The etch step Cl2(g) → Cl (on its neighbour Si) + Cl (on the site's own Si), with the surface's Si-Si (the named bond) parted (the first reaction of Cl2 near the Si-Si dimer bond of (*Si)2(*SiH)SiH) on Si(100)-(2×1), with one H on each dimer atom (1.18 nm² cell) was studied in r²SCAN+rVV10 (remark: not checked against measurements), where its adsorption energy before reaction (negative if bound) equals -0.21 eV and its reaction energy ΔEr from the isolated reactants to the product equals -3.49 eV.

Within HSE06-D3(BJ)//r²SCAN+rVV10, the etch step (*O)3SiF + HF(g) → (*O)2SiF2 + *OH (HF breaking the Si-O back bond) on amorphous SiO2 surface bearing 1.4 free OH groups per square nanometer (at the Si atom initially bonded to one F (1.58 Å) and three O (1.63, 1.63, 1.65 Å), 1.65 Å bond cleaved, 1.45 nm² surface cell) (remark: not checked against measurements; one patch of a glass that a learned potential made; one site of one small amorphous model; the surface is metastable, as it has a lower form) is found to have a reactant adsorption energy (negative if bound) of -0.57 eV.